Calculated properties

According to DFT-r2SCAN, GaP (F-43m) with Sn on 3.12% of the Ga sites (7.7×10²⁰ cm⁻³) (periodic array of neutral dopants, at the undoped r2SCAN lattice, no spin-orbit coupling) (remark: not checked against measurements) has a valence-band shift ΔE$_v$ relative to the undoped crystal, aligned at the host cores of -0.038 eV, a retained spectral weight at the valence band maximum (VBM) of 100 %, a Sn-projected weight of the valence-band edge of 0.7 %, a doping-induced conduction band edge shift (aligned at the host cores) of -0.078 eV, an unfolded spectral weight of the conduction band minimum of 96 % and a tin character of the conduction band edge of 6.6 %.

At the LAK on r2SCAN geometries level, InAlP$_2$ (P-4m2) with a substitutional Zn concentration of 3.4×10²⁰/cm³ (3.12% of Al lattice sites) (chemically ordered alloy, periodic neutral impurities, r2SCAN lattice of the undoped host, spin-orbit coupling neglected) (remark: not checked against measurements) shows a valence-band shift ΔE$_v$ relative to the undoped crystal, aligned at the host cores of 0.060 eV, a retained spectral weight at the valence band maximum (VBM) of 93 %, a Zn-projected weight of the valence-band edge of 1.5 %, a doping-induced conduction band edge shift (aligned at the host cores) of 0.032 eV, an unfolded spectral weight of the conduction band minimum of 99 % and a zinc character of the conduction band edge of 0.3 %.

According to r2SCAN on r2SCAN+rVV10 geometries, S-doped 2H-WSe$_2$ (P63/mmc) with 2.08% of Se sites substituted (6.7×10²⁰ cm⁻³) (bulk layered compound, periodic impurities in the neutral charge state, lattice vectors from r2SCAN+rVV10 before doping, SOC off) (remark: not checked against measurements) has a valence-band shift ΔE$_v$ relative to the undoped crystal, aligned at the host cores of 0.006 eV, a retained spectral weight at the valence band maximum (VBM) of 100 %, a S-projected weight of the valence-band edge of 0.7 %, a doping-induced conduction band edge shift (aligned at the host cores) of 0.008 eV, an unfolded spectral weight of the conduction band minimum of 100 % and a sulfur character of the conduction band edge of 0.5 %.

At the HSE06 on r2SCAN+rVV10 geometries level, 2H-WS$_2$:Sb (P63/mmc, 6.25% S-site substitution, [Sb] = 2.3×10²¹ cm⁻³) (bulk layered compound, periodic impurities in the neutral charge state, lattice vectors from r2SCAN+rVV10 before doping, SOC off) (remark: not checked against measurements; its carriers are neither clearly free nor bound) shows a valence-band shift ΔE$_v$ relative to the undoped crystal, aligned at the host cores of 0.247 eV, a retained spectral weight at the valence band maximum (VBM) of 93 %, a Sb-projected weight of the valence-band edge of 4.8 %, a doping-induced conduction band edge shift (aligned at the host cores) of 0.003 eV, an unfolded spectral weight of the conduction band minimum of 92 % and an antimony character of the conduction band edge of 4.1 %.

At the HSE06 on r2SCAN geometries level, P63mc 4H-SiC with 2.78% Se occupancy of the C sublattice (1.3×10²¹ cm⁻³) (ordered neutral dopant array, h-type site with 4 silicon neighbours, undoped r2SCAN cell, mirror (m) site symmetry, no spin-orbit coupling) (remark: not checked against measurements; another form is close in energy, and other methods may prefer it) shows a valence-band shift ΔE$_v$ relative to the undoped crystal, aligned at the host cores of 0.007 eV, a retained spectral weight at the valence band maximum (VBM) of 91 % and a Se-projected weight of the valence-band edge of 7.5 %.

At the DFT-r2SCAN level, 4H-SiC (space group P6₃mc) with 0.781% of the C atoms replaced by In (3.8×10²⁰ cm⁻³) (ordered array of neutral impurities on hexagonal (h) sites, 4 nearest-neighbor Si, pure host's r2SCAN lattice, local symmetry 3m, spin-orbit coupling neglected) (remark: not checked against measurements; another form is close in energy, and other methods may prefer it) shows a valence-band shift ΔE$_v$ relative to the undoped crystal, aligned at the host cores of -0.042 eV, a retained spectral weight at the valence band maximum (VBM) of 88 %, an In-projected weight of the valence-band edge of 0.2 %, a VBM spin splitting (minority − majority) of 0.003 eV, a doping-induced conduction band edge shift (aligned at the host cores) of 0.001 eV and an unfolded spectral weight of the conduction band minimum of 96 %.

According to DFT-r2SCAN, AlSb (F-43m) with Si on 1.56% of the Al sites (2.7×10²⁰ cm⁻³) (periodic array of neutral dopants, at the undoped r2SCAN+rVV10 lattice, no spin-orbit coupling) (remark: not checked against measurements) has a valence-band shift ΔE$_v$ relative to the undoped crystal, aligned at the host cores of -0.011 eV, a retained spectral weight at the valence band maximum (VBM) of 100 % and a Si-projected weight of the valence-band edge of 0.1 %.

According to HSE06 on r2SCAN geometries, zinc-doped SiGe (F-43m) with a dopant concentration of 7.3×10²⁰ atoms/cm³ (3.12% of the silicon replaced) (chemically ordered alloy, periodic neutral impurities, r2SCAN lattice of the undoped host, spin-orbit coupling neglected) (remark: not checked against measurements) has a valence-band shift ΔE$_v$ relative to the undoped crystal, aligned at the host cores of 0.314 eV, a retained spectral weight at the valence band maximum (VBM) of 82 %, a Zn-projected weight of the valence-band edge of 5.8 %, a doping-induced conduction band edge shift (aligned at the host cores) of 0.080 eV, an unfolded spectral weight of the conduction band minimum of 98 % and a zinc character of the conduction band edge of 0.7 %.